Computed values

## monoclinic zirconia, Ge replacing Zr adjacent to Y replacing Zr, charge 0, spin 1/2, about C1 symmetry, nucleus: O with 3 Zr at 2.05 to 2.17 Å, 2.74 Å from the atom with the most spin
DD-PBE0 on HSE06 geometries results
remark: a lower, rearranged state exists
isotropic part of the ¹⁷O hyperfine tensor: -2.65 MHz
anisotropic ¹⁷O hyperfine coupling constant b (A∥ = a + 2b): -3.25 MHz
¹⁷O quadrupole coupling constant: -0.60 MHz
Voronoi spin population of the atom: 0.018 electrons

## Si-H cleavage, SiH(CH₃)₂-H cluster for H-rich SiC or SiCO, HF₂⁻, aqueous, 3 further explicit waters, etchant at 1 mol/L, direct path with no adduct
B3LYP-D4/C-PCM results
remark: this method missed its lab check
Gibbs free energy increase at 25 °C between the two points that define the ωB97M-V barrier: 99.9 kJ/mol

## the gas-phase abstraction Hf(CH3O)4 + F → Hf(CH3O)3(HCHO) + HF
ωB97X-D3(BJ) results
length of the reacting C–H bond in the first reactant: 1.10 angstrom
Mayer bond order (MBO) of the reactive C–H bond in the first reactant: 0.98
first reactant's Hirshfeld charge on hafnium: 0.88 e
Hirshfeld (stockholder) charge on the carbon atom at the site of reaction in the first reactant: -0.03 e

## NH₂/OH/NH-terminated a-Si₂N₂O (1.7, 3.4 and 3.4 groups/nm², respectively), etch step (*NH)2(*O)SiF + HF(g) + HF(g) → (*NH)2SiF2 + *OH + HF(g) (HF breaking the Si-O back bond, with a second HF as the proton's relay), at the Si that starts bonded to F at 1.59, O at 1.64, N at 1.69 and N at 1.71 Å, whose 1.64 Å bond breaks, 1.18 nm² cell
HSE06-D3(BJ)//r2SCAN+rVV10 results
remark: one patch of a glass that a learned potential made; one site of one small amorphous model; the surface is metastable, as it has a lower form
theoretical gap between the highest occupied and lowest unoccupied levels of the thin slab before reaction, including surface states: 5.19 eV
position of the slab's highest filled level prior to reaction, with the vacuum level set to zero: -6.20 eV
lowest unoccupied orbital energy of the initial slab on the absolute vacuum scale: -1.02 eV

## splitting of surface-bound Nb(CH₃)₃Cl₂ into adsorbed Nb(CH₃)₃Cl and one chlorine adatom on the silicon-terminated (10-12) face of NbSi₂ precovered with 9.8 hydrogen atoms per square nanometer, 1.53 nm² cell
harmonic transition-state theory on optB88-vdW//rev-vdW-DF2 results
remark: the same calculation in rev-vdW-DF2 missed its lab check on clean surfaces' barriers; the saddle has no imaginary mode on a rigid slab; the surface itself rearranges; the layer rearranges into a higher form than its reference, and a lower one may exist; may be too fast, as any rise to the separated fragments isn't counted
log10 of the unblocked reaction probability per gas-surface encounter at 300 °C (no blocking by the layer): -4.5

## amorphous SiO2 with 4.1 OH per nm², band of the bend of CH bonded to two C and Ru (the 3rd highest in wavenumber of 3 such; 5 modes per cell) at the reacting site before the step O-H* + O-Ru(EtCp)* → (O)2Ru* + EtCpH (earlier: Ru(EtCp)(dmpd) binds at O-H and loses dmpd as Hdmpd; dmpd = 2,4-dimethylpentadienyl), 1.5 nm² cell
rev-vdW-DF2 results
remark: not checked against measurements; one small patch, and a learned potential made the glass
per-cell infrared absorption intensity for light polarized normal to the surface: 7.3 km/mol

## amorphous In-Ga-Zn oxide (In:Ga:Zn = 10:1:1), O atom (bonded to 4 In; 2.69 Å from the defect) at an O vacancy holding one H (charge -1; as H on metal; the missing O was bonded to 4 In; nearest metals In at 2.0 Å, In at 2.4 Å, Zn at 2.6 Å, In at 2.8 Å and In at 2.8 Å)
DFT-r2SCAN results
remark: such values missed their lab check; a learned potential made the glass; it may ionize in a larger cell; metals trap two of the electrons, and in HSE06 such forms are almost never as stable as charge +1; includes a lasting rearrangement of the glass; the sign means little, as η is near 1
electric quadrupole coupling constant C_Q of the O-17 nucleus: -1.90 MHz
asymmetry ηQ of the quadrupole coupling tensor: 0.94

## third transition state in the aqueous cleavage of the Si-Si bond of Si(OSiH3)2(SiH3)-SiH3 (a cluster model of silicon under its native oxide) by F⁻, 3 further explicit waters, etchant at 1 mol/L, associative path; at this point: Si-O forms
B3LYP-D4/C-PCM results
internuclear distance of the scissile Si–Si bond to the leaving group: 4.297 angstrom
magnitude of the unstable-mode frequency: 80 cm^-1
Si-O distance (forming bond): 2.256 angstrom
angle of the bond being formed to the leaving-group bond: 52 deg